DFT results

La3 Mo1 O6 (R-3, No. 148) by r2SCAN+U → shortest Mo–O bond length 2.15 Å, shortest La–O bond length 2.37 Å
skutterudite Co₂Ge₃S₃ by DFT-r2SCAN → shortest Co–S bond length 2.23 Å, shortest Co–Ge bond length 2.29 Å
Pb5Ti5O14 (P1) by DFT-r2SCAN → shortest Ti–O bond length 1.73 Å, shortest Pb–O bond length 2.42 Å
SO3 (P21/c) by r2SCAN+rVV10 → shortest S–O bond length 1.41 Å
HfSnSe3 (P21/m) by r2SCAN+rVV10 → shortest Hf–Se bond length 2.63 Å, shortest Sn–Se bond length 2.73 Å
Ga1 Pd1 (P2₁3, No. 198) by DFT-r2SCAN → shortest Pd–Ga bond length 2.54 Å
Fe1 O6 Pt1 Sr2 (P2₁/c, No. 14) by DFT-r2SCAN → shortest Fe–O bond length 1.97 Å, shortest Pt–O bond length 1.99 Å, shortest Sr–O bond length 2.54 Å
Al1 C3 Ti4 (P6₃/mmc, No. 194) by DFT-r2SCAN → shortest Ti–C bond length 2.07 Å, shortest Ti–Al bond length 2.89 Å
YMo6Se8 (R-3) by DFT-r2SCAN → shortest Mo–Se bond length 2.52 Å, shortest Y–Se bond length 2.80 Å
Cu2In2O5 (Pna21) by DFT-r2SCAN → shortest Cu–O bond length 1.92 Å, shortest In–O bond length 2.13 Å
N1 Sc2 (R-3m, No. 166) by DFT-r2SCAN → shortest Sc–N bond length 2.22 Å
MgZnSi2As4 (I-4) by DFT-r2SCAN → shortest Si–As bond length 2.36 Å, shortest Zn–As bond length 2.49 Å, shortest Mg–As bond length 2.57 Å